formula, space group, method, remark, ΔEf [eV atom⁻¹]
tetragonal Sc2PtAl4Sn2, I4/mmm, DFT-LDA, doubtful: it includes the strain energy of another functional's geometry, -0.65
La2MnAlSe6, Fm-3m, PET-OMat-S (machine-learned potential), -, -1.06
monoclinic Ta3W6Mo2, C2/m, DFT (PBEsol), -, -0.09
V2FeCo3, C2, DFT (PBEsol), -, -0.09